At the r²SCAN+rVV10 level, orthorhombic Cs2RbOF in Cmcm shows a minimum Rb–F interatomic distance of 2.74 Å, a minimum Rb–O interatomic distance of 2.78 Å and a minimum Cs–O interatomic distance of 2.82 Å.
At the r²SCAN level, hexagonal NbCoZn in P-62m shows a minimum Co–Zn interatomic distance of 2.43 Å and a minimum Nb–Co interatomic distance of 2.62 Å.